formula  space group  theory  remark  B/G ratio  longitudinal speed of sound [km/s]  shear sound velocity [km/s]  v<sub>m</sub> [km/s]  Debye temperature T<sub>D</sub> [K]  κ<sub>ph</sub>,min [W/m·K]  experimental value
Pt<sub>5</sub>B<sub>2</sub>  C2/c  DFT-r2SCAN  metallic, and in good metals electrons carry most of the heat  7.09  4.03  1.39  1.58  198  0.67  -
Tb(SeO<sub>3</sub>)Cl  Pnma  DFT-r2SCAN  -  2.01  3.88  2.13  2.37  266  0.64  -
Ba<sub>2</sub>CaPd<sub>3</sub>Bi<sub>4</sub>  P-4m2  r2SCAN+rVV10  metallic, and in good metals electrons carry most of the heat  2.87  3.14  1.53  1.72  168  0.37  -
CoGa  C2/m  DFT-r2SCAN  metallic, and in good metals electrons carry most of the heat  2.19  5.30  2.82  3.15  411  1.2  -
PrNi<sub>2</sub>In  Pmma  DFT-r2SCAN  metallic, and in good metals electrons carry most of the heat  2.49  4.06  2.07  2.32  260  0.64  -
GaTiV<sub>2</sub>O<sub>6</sub>  R3  r2SCAN+U  -  2.80  7.74  3.81  4.27  586  1.8  -
Ta<sub>3</sub>Cr<sub>3</sub>N  Fd-3m  DFT-r2SCAN  metallic, and in good metals electrons carry most of the heat  1.82  5.90  3.33  3.70  465  1.2  -
lead cobalt tungstate  C2/m  r2SCAN+U  -  3.38  4.61  2.13  2.40  305  0.90  -
Ti<sub>3</sub>Nb  Pmmn  DFT-r2SCAN  metallic, and in good metals electrons carry most of the heat  4.42  5.43  2.26  2.56  294  0.82  Nb0.25Ti0.75 (alloy): Debye temperature = 239 K (0 K)
Ti<sub>7</sub>Cl<sub>16</sub>  P2<sub>1</sub>/c  r2SCAN+U  -  1.42  3.28  1.98  2.19  225  0.48  -
Y2Sc  Cm  DFT-r2SCAN  metallic, and in good metals electrons carry most of the heat  1.53  4.55  2.69  2.98  283  0.56  -
Au5In  C2/m  DFT-r2SCAN  metallic, and in good metals electrons carry most of the heat  8.62  3.06  0.97  1.10  125  0.40  -